Task: estimate the DFT (r2SCAN) result for tetragonal bismuth oxychloride in P4/nmm.
Answer: modulus of rigidity 29 GPa and elastic modulus 72 GPa

Task: estimate the r²SCAN+rVV10 result for Mg2CdSe3 in Cc.
Answer: modulus of rigidity 16 GPa and elastic modulus 44 GPa

Q: What does DFT (r2SCAN) give for Pd$_3$Se in Cmcm?
A: The modulus of rigidity is 30 GPa and the elastic modulus is 81 GPa.

Task: estimate the DFT-PBEsol result for ThTaN$_3$ in Pmn2$_1$.
Answer: modulus of rigidity 123 GPa and elastic modulus 316 GPa

Task: estimate the DFT (r2SCAN) result for CaRuAl in Imma.
Answer: modulus of rigidity 47 GPa and elastic modulus 122 GPa

Q: What does DFT (r2SCAN) give for Co$_2$CuBeSi$_4$ in R-3m?
A: The modulus of rigidity is 78 GPa and the elastic modulus is 201 GPa.

Task: estimate the DFT (r2SCAN) result for La$_2$OTe$_2$ in P2$_1$/c.
Answer: modulus of rigidity 17 GPa and elastic modulus 46 GPa

Task: estimate the DFT (r2SCAN) result for KCuS in Pnma.
Answer: modulus of rigidity 5 GPa and elastic modulus 13 GPa

Task: estimate the r²SCAN+rVV10 result for TlAlS2 in C2/c.
Answer: modulus of rigidity 12 GPa and elastic modulus 33 GPa

Q: What does DFT (r2SCAN) give for Cs$_2$La$_2$ThTi$_2$O$_{10}$ in I4/mmm?
A: The modulus of rigidity is 41 GPa and the elastic modulus is 102 GPa.

Task: estimate the r²SCAN+rVV10 result for Mg3TeSe2 in Cc.
Answer: modulus of rigidity 16 GPa and elastic modulus 42 GPa

Task: estimate the DFT (r2SCAN) result for CaHg2O2 in C2/m.
Answer: modulus of rigidity 22 GPa and elastic modulus 57 GPa